Mg$_4$TeSe$_3$ (R3m, No. 160); PET-OMAD-S (machine-learned potential); atomic volume: 27.8 Å3/atom
Pd$_2$GeSi (Pmn2$_1$, No. 31); SevenNet-l3i5 (machine-learned potential) (remark: without LO-TO splitting); top zone-centre optical mode: 326 cm⁻¹
ZrSe$_2$ (P-3m1, No. 164), point defect P$_\text{Se}$, +0.75% (0001) epitaxial strain, dopant fraction 1/18; SevenNet-0+D3(BJ) (machine-learned potential); substitutional energy: 1.41 eV
(1 1 0)-oriented MgCd surface (Pmma, No. 51), 8.2 Å thick layer; LDA; density of electronic states g(E) within roughly 0.2 eV on either side of the Fermi level: 0.366 states/eV per atom
Ta2MoCN2 (Amm2), (010) surface, 4.5 Å film; r2SCAN; density of electronic states g(E) within roughly 0.2 eV on either side of the Fermi level: 0.894 states/eV per atom
RuNiCu2Al4 (Cmmm); PBE; unit-cell parameter a: 5.865 Å; unit-cell edge length b: 8.459 Å; c-axis length: 4.210 Å; D$_{calc}$: 6.278 g/cc; mean NN distance: 2.550 Å; mean Ru–neighbor distance (14 nearest neighbors): 2.734 Å
AgCuIn$_4$ (I422, No. 97), neutral point defect Va$_\text{Cu}$, 24 atoms per supercell; r2SCAN; average outward relaxation of the first-neighbor shell around the defect: -0.030 Å; maximum displacement of a host atom from its unrelaxed position: 0.115 Å
SnCdSSe (R3m), sheet, 2 layers; rVV10; cleavage energy E$_{cl}$: 0.39 J m⁻²